Calculated properties

At the DFT-LDA level, CuBrCl in Imm2 (remark: doubtful) shows a maximum phonon frequency at Γ (simulation cell) of 318.1 cm-1.